DFT results

Compound  Symmetry  Functional  450 nm reflectance [%]  550 nm reflectance [%]  633 nm reflectance [%]  650 nm reflectance [%]
Pd2CuAu2  C2/m  r²SCAN  54  58  62  63
Hf2Ru3In  P4/mmm  r²SCAN  48  48  46  46
GaCa2GeAs  P2_1/m  r²SCAN+rVV10  42  38  42  42
LaRhPt  Imma  r²SCAN  51  56  63  65
Al2MgSc3  P4/mmm  r²SCAN  55  62  60  60
Mg3ZrAu2  Pmc21  r²SCAN  63  66  64  64
Ga9Zr2Sc  P4/mmm  r²SCAN  63  59  57  57
Pd4Sc  Imma  r²SCAN  56  58  58  58
Sc6SiAs2S3  C2/m  r²SCAN  34  36  36  36
AgPt2Ba2  Immm  r²SCAN  41  45  43  43
In3Rh2La3Ge  P-62m  r²SCAN  53  54  54  53
Heusler InTiPd2  -  r²SCAN  37  53  45  45
Sn3Ca5  P6_3/mcm  r²SCAN  49  46  47  46
BaCo2Ga3Al6  P6/mmm  r²SCAN  53  54  60  61
murchisite (Cr5S6)  P-31c  r²SCAN  27  28  31  31
GaZn3Ag4Sr2  P-4m2  r²SCAN  77  79  80  80
Ru5NbHf4  P4/mmm  r²SCAN  50  52  53  53
TbS2 (terbium disulfide)  P4/nmm  r²SCAN  13  40  59  61
In2Ba6O  Fm-3m  r²SCAN  28  43  46  46
MnB4 (manganese tetraboride)  Pnnm  r²SCAN  42  43  44  43
Pt7ScSr2P3  I-4m2  r²SCAN  44  54  55  57
PdYP  Pnma  r²SCAN  46  46  46  45
Sc6SiBi2  P-62m  r²SCAN  41  39  45  47
Sn2Y2Sr2S  I4/mmm  r²SCAN  43  38  43  43